Calculated properties

formula & symmetry & system & functional & remark & result \\
\hline
rhombohedral Sn$_2$ZnHgO$_6$ & R3 & (0001)-plane biaxial strain: +1.2% & DFT-PBEsol & doubtful & reciprocal of the direction-averaged inverse hole effective mass 3.552 m0 \\
KGaSe2 & I-42d & +1.6% biaxial strain in the (001) plane & HSE06@PBE & - & calculated bandgap 2.46 eV \\
cubic AlTi$_3$C & Pm$\bar{3}$m & - & SevenNet-l3i5 (machine-learned potential) & - & formation energy per atom -0.67 eV per atom \\
monoclinic ordered Ta$_{0.25}$Nb$_{0.75}$N & Pm & - & PET-OMat-S (machine-learned potential) & - & formation energy per atom -0.77 eV per atom \\